Simulation summary

ωB97M-V/SMD//B3LYP-D4 with no outer waters gives [VOCl(OH)2(H2O)]⁻ in aqueous solution (trigonal bipyramidal, doublet) a spin population on V of 1.10.